Task: estimate the rev-vdW-DF2 result for Cu₂CdSnS₄ (space group No. 5).
Answer: mean distance from the S site to its 4 nearest neighbours 2.580 Å